Computed values

Calculations on Li2CaRuF8 (space group Cmmm) with r²SCAN yield a Bader partial charge averaged over Li sites of 0.92 e, a Bader partial charge averaged over Ca sites of 1.69 e, a Bader partial charge averaged over Ru sites of 2.21 e and a Bader partial charge averaged over F sites of -0.72 e.
With r2SCAN+rVV10, we obtain for SrGe2F6 (space group C2/m) a c-axis hole effective mass of 1.9 mₑ, an effective hole mass mh along the reciprocal axis a* of 7.1 mₑ and a hole effective mass along the b axis of 20 mₑ.
With r2SCAN+rVV10, we obtain for C16H6Cu2N16 (space group P21/c) an energy offset ΔE to the next same-spin valence band of 0.00 eV.
Calculations on Ti4Ni2C (space group Fd-3m) with r²SCAN yield an unscreened free-electron (Drude) plasma energy of 1.67 eV, an energy of the lowest plasmon mode of 15.31 eV, a solar absorptance at zero transmittance of 46 %, a daylight transmittance of a 10 nm film of 21 % and an interband ε2 averaged over 800–2500 nm of 36.